DFT results

## Sn2SiS4 (100) surface (No. 14), terminated by Sn over S, from the bulk band edges
HSE06 results
IP: 5.41 eV